Computed values

We ran DFT (r2SCAN) on the (01-12) surface of Bi2(SO4)3 (R-3) (ending in O over O, O, O and 2 S) and found that its surface LUMO depth below the bulk conduction band minimum is 0.68 eV and its average surface stress (fxx + fyy)/2 (positive in tension) is 0.3 N/m.
We ran r²SCAN+U on a (001) slab of monoclinic InTiVF6 (C2/c, no. 15) (terminated by half a plane of In over 3 F) and found that its surface LUMO depth below the bulk conduction band minimum is 0.13 eV and its average surface stress (fxx + fyy)/2 (positive in tension) is 0.3 N/m.